First-principles data

## amorphous multicomponent oxide with In, Ga and Zn cations in a mole ratio of 3:1:2, hydroxyl's O at interstitial H (charge +1)
r2SCAN with half a core hole results
remark: such values missed their lab check; a learned potential made the glass; some sites include a lasting rearrangement of the glass
shift of the intensity-weighted mean energy of the oxygen K-edge absorption from the same atom's defect-free value, averaged across 16 sites: 1.41 eV
shift in the center of gravity of the O K-edge absorption spectrum relative to the same atom in the defect-free structure, lowest value among 16 sites: 1.08 eV
maximum signed shift among 16 sites of the O K-edge NEXAFS centroid from that of the same atom in the defect-free cell: 1.73 eV
O K-edge XAS centroid shift std. dev. (1σ, 16 sites): 0.20 eV
⟨ΔE_centroid⟩ (O K-edge XAS, same atom with defect minus without, mean over the 6 sites bonded to 2 In and 1 Zn): 1.39 eV
shift of the centroid of the O K-edge absorption (relative to the same atom without the defect, mean over the 3 sites where it's bonded to 3 In): 1.52 eV

## amorphous In-Ga-O with In:Ga = 1:1, O atom (of those within 4 Å) whose 1s level changes most at an O vacancy (charge +2)
r2SCAN with half a core hole results
remark: such values missed their lab check; a learned potential made the glass; some sites include a lasting rearrangement of the glass
shift of the intensity-weighted mean energy of the oxygen K-edge absorption from the same atom's defect-free value, averaged across 16 sites: -0.06 eV
shift in the center of gravity of the O K-edge absorption spectrum relative to the same atom in the defect-free structure, lowest value among 16 sites: -0.62 eV
maximum signed shift among 16 sites of the O K-edge NEXAFS centroid from that of the same atom in the defect-free cell: 0.48 eV
O K-edge XAS centroid shift std. dev. (1σ, 16 sites): 0.30 eV
⟨ΔE_centroid⟩ (O K-edge XAS, same atom with defect minus without, mean over the 4 sites bonded to 2 In and 1 Ga): -0.06 eV
⟨ΔE_centroid⟩ (O K-edge XAS, same atom with defect minus without, mean over the 6 sites bonded to 1 In and 2 Ga): 0.08 eV

## amorphous In-Ga-Zn oxide (In:Ga:Zn = 2:2:1), hydroxyl's O at interstitial H (charge +1)
r2SCAN with half a core hole results
remark: such values missed their lab check; a learned potential made the glass; some sites include a lasting rearrangement of the glass
shift of the intensity-weighted mean energy of the oxygen K-edge absorption from the same atom's defect-free value, averaged across 16 sites: 1.33 eV
shift in the center of gravity of the O K-edge absorption spectrum relative to the same atom in the defect-free structure, lowest value among 16 sites: 1.04 eV
maximum signed shift among 16 sites of the O K-edge NEXAFS centroid from that of the same atom in the defect-free cell: 1.75 eV
O K-edge XAS centroid shift std. dev. (1σ, 16 sites): 0.19 eV
⟨ΔE_centroid⟩ (O K-edge XAS, same atom with defect minus without, mean over the 3 sites bonded to 1 Ga and 1 Zn): 1.18 eV
⟨ΔE_centroid⟩ (O K-edge XAS, same atom with defect minus without, mean over the 3 sites bonded to 1 In and 1 Ga): 1.49 eV

## amorphous multicomponent oxide with In, Ga and Zn cations in a mole ratio of 5:1:3, O atom (of those within 4 Å) whose 1s level changes most at an O vacancy (charge 0)
r2SCAN with a full core hole results
remark: such values missed their lab check; a learned potential made the glass; some sites may ionize in a larger cell; some sites aren't minima in HSE06
shift of the intensity-weighted mean energy of the oxygen K-edge absorption from the same atom's defect-free value, averaged across 15 sites: -0.07 eV
shift in the center of gravity of the O K-edge absorption spectrum relative to the same atom in the defect-free structure, lowest value among 15 sites: -0.39 eV
maximum signed shift among 15 sites of the O K-edge NEXAFS centroid from that of the same atom in the defect-free cell: 0.21 eV
O K-edge XAS centroid shift std. dev. (1σ, 15 sites): 0.19 eV

## amorphous InGaZnO4, O atom (of those within 4 Å) whose 1s level changes most at an O vacancy (charge 0)
LAK with a full core hole on r2SCAN geometries results
remark: such values missed their lab check; a learned potential made the glass; some sites may ionize in a larger cell; some sites include a lasting rearrangement of the glass
shift of the intensity-weighted mean energy of the oxygen K-edge absorption from the same atom's defect-free value, averaged across 64 sites: -0.06 eV
shift in the center of gravity of the O K-edge absorption spectrum relative to the same atom in the defect-free structure, lowest value among 64 sites: -0.56 eV
maximum signed shift among 64 sites of the O K-edge NEXAFS centroid from that of the same atom in the defect-free cell: 0.63 eV
O K-edge XAS centroid shift std. dev. (1σ, 64 sites): 0.22 eV
⟨ΔE_centroid⟩ (O K-edge XAS, same atom with defect minus without, mean over the 3 sites bonded to 2 Ga and 1 Zn): -0.19 eV
⟨ΔE_centroid⟩ (O K-edge XAS, same atom with defect minus without, mean over the 6 sites bonded to 1 Ga and 2 Zn): 0.11 eV

## amorphous In-Zn-O with In:Zn = 1:3, hydroxyl's O at interstitial H (charge +1)
LAK with a full core hole on r2SCAN geometries results
remark: such values missed their lab check; a learned potential made the glass; some sites include a lasting rearrangement of the glass
shift of the intensity-weighted mean energy of the oxygen K-edge absorption from the same atom's defect-free value, averaged across 15 sites: 0.93 eV
shift in the center of gravity of the O K-edge absorption spectrum relative to the same atom in the defect-free structure, lowest value among 15 sites: 0.43 eV
maximum signed shift among 15 sites of the O K-edge NEXAFS centroid from that of the same atom in the defect-free cell: 1.36 eV
O K-edge XAS centroid shift std. dev. (1σ, 15 sites): 0.27 eV
⟨ΔE_centroid⟩ (O K-edge XAS, same atom with defect minus without, mean over the 3 sites bonded to 1 In and 2 Zn): 0.74 eV
shift of the centroid of the O K-edge absorption (relative to the same atom without the defect, mean over the 9 sites where it's bonded to 3 Zn): 0.97 eV

## amorphous In-Ga-Zn oxide (In:Ga:Zn = 1:1:4), O atom (of those within 4 Å) whose 1s level changes most at an O vacancy (charge 0)
r2SCAN with a full core hole results
remark: such values missed their lab check; a learned potential made the glass; some sites may ionize in a larger cell; some sites include a lasting rearrangement of the glass
shift of the intensity-weighted mean energy of the oxygen K-edge absorption from the same atom's defect-free value, averaged across 16 sites: -0.11 eV
shift in the center of gravity of the O K-edge absorption spectrum relative to the same atom in the defect-free structure, lowest value among 16 sites: -0.46 eV
maximum signed shift among 16 sites of the O K-edge NEXAFS centroid from that of the same atom in the defect-free cell: 0.21 eV
O K-edge XAS centroid shift std. dev. (1σ, 16 sites): 0.18 eV
⟨ΔE_centroid⟩ (O K-edge XAS, same atom with defect minus without, mean over the 4 sites bonded to 1 Ga and 3 Zn): -0.08 eV
shift of the centroid of the O K-edge absorption (relative to the same atom without the defect, mean over the 4 sites where it's bonded to 4 Zn): -0.12 eV

## glassy Ga2O3, O atom (of those within 4 Å) whose 1s level changes most at an O vacancy (charge +2)
LAK with a full core hole on r2SCAN geometries results
remark: such values missed their lab check; a learned potential made the glass; some sites aren't minima in HSE06; some sites include a lasting rearrangement of the glass
shift of the intensity-weighted mean energy of the oxygen K-edge absorption from the same atom's defect-free value, averaged across 16 sites: -0.13 eV
shift in the center of gravity of the O K-edge absorption spectrum relative to the same atom in the defect-free structure, lowest value among 16 sites: -0.54 eV
maximum signed shift among 16 sites of the O K-edge NEXAFS centroid from that of the same atom in the defect-free cell: 0.56 eV
O K-edge XAS centroid shift std. dev. (1σ, 16 sites): 0.31 eV

## amorphous In-Ga-Zn oxide (In:Ga:Zn = 1:3:2), O atom (of those within 4 Å) whose 1s level changes most at an O vacancy (charge 0)
LAK with a full core hole on r2SCAN geometries results
remark: such values missed their lab check; a learned potential made the glass
shift of the intensity-weighted mean energy of the oxygen K-edge absorption from the same atom's defect-free value, averaged across 16 sites: -0.03 eV
shift in the center of gravity of the O K-edge absorption spectrum relative to the same atom in the defect-free structure, lowest value among 16 sites: -0.39 eV
maximum signed shift among 16 sites of the O K-edge NEXAFS centroid from that of the same atom in the defect-free cell: 0.38 eV
O K-edge XAS centroid shift std. dev. (1σ, 16 sites): 0.20 eV
⟨ΔE_centroid⟩ (O K-edge XAS, same atom with defect minus without, mean over the 4 sites bonded to 2 Ga and 1 Zn): 0.10 eV
⟨ΔE_centroid⟩ (O K-edge XAS, same atom with defect minus without, mean over the 3 sites bonded to 1 Ga and 3 Zn): 0.04 eV

## amorphous multicomponent oxide with In, Ga and Zn cations in a mole ratio of 5:1:6, hydroxyl's O at interstitial H (charge +1)
r2SCAN with a full core hole results
remark: such values missed their lab check; a learned potential made the glass; some sites include a lasting rearrangement of the glass
shift of the intensity-weighted mean energy of the oxygen K-edge absorption from the same atom's defect-free value, averaged across 16 sites: 0.93 eV
shift in the center of gravity of the O K-edge absorption spectrum relative to the same atom in the defect-free structure, lowest value among 16 sites: 0.62 eV
maximum signed shift among 16 sites of the O K-edge NEXAFS centroid from that of the same atom in the defect-free cell: 1.57 eV
O K-edge XAS centroid shift std. dev. (1σ, 16 sites): 0.26 eV
⟨ΔE_centroid⟩ (O K-edge XAS, same atom with defect minus without, mean over the 8 sites bonded to 2 In and 1 Zn): 0.92 eV
⟨ΔE_centroid⟩ (O K-edge XAS, same atom with defect minus without, mean over the 5 sites bonded to 1 In and 2 Zn): 0.94 eV

## amorphous multicomponent oxide with In, Ga and Zn cations in a mole ratio of 3:1:1, hydroxyl's O at interstitial H (charge +1)
r2SCAN with a full core hole results
remark: such values missed their lab check; a learned potential made the glass; some sites include a lasting rearrangement of the glass
shift of the intensity-weighted mean energy of the oxygen K-edge absorption from the same atom's defect-free value, averaged across 16 sites: 0.97 eV
shift in the center of gravity of the O K-edge absorption spectrum relative to the same atom in the defect-free structure, lowest value among 16 sites: 0.65 eV
maximum signed shift among 16 sites of the O K-edge NEXAFS centroid from that of the same atom in the defect-free cell: 1.26 eV
O K-edge XAS centroid shift std. dev. (1σ, 16 sites): 0.18 eV